* Cd3ZnSTe3 in R3m, No. 160: PET-OMat-S (machine-learned potential) wavenumber of the lowest-lying optical phonon at the Brillouin zone centre (negative if imaginary) 24.60 cm^-1
* Cu2GeSSe2 in Cmc21: PET-MAD-S 1.6 (machine-learned potential) wavenumber of the lowest-lying optical phonon at the Brillouin zone centre (negative if imaginary) 52.00 cm^-1
* Ca3In2O6 in I4/mmm, No. 139: MACE-MPA-0 (machine-learned potential) wavenumber of the lowest-lying optical phonon at the Brillouin zone centre (negative if imaginary) -155.9 cm^-1
* AlB2-type vanadium diboride, (0001)-plane biaxial strain: -2.4%, cell clamped out of plane: PET-OMat-S (machine-learned potential) wavenumber of the lowest-lying optical phonon at the Brillouin zone centre (negative if imaginary) 488.1 cm^-1
* CuTa2Sb3 in P-4m2, No. 115: MACE-MPA-0 (machine-learned potential) wavenumber of the lowest-lying optical phonon at the Brillouin zone centre (negative if imaginary) 77.34 cm^-1
* CsRb3Gd4S8 in R-3m, No. 166: PBEsol wavenumber of the lowest-lying optical phonon at the Brillouin zone centre (negative if imaginary) 56.24 cm^-1
* ScAlN2 in R-3m, No. 166: PET-MAD-S 1.6 (machine-learned potential) wavenumber of the lowest-lying optical phonon at the Brillouin zone centre (negative if imaginary) 243.2 cm^-1
* Hf2FeCu in P4/mmm: HISS wavenumber of the lowest-lying optical phonon at the Brillouin zone centre (negative if imaginary) 96.94 cm^-1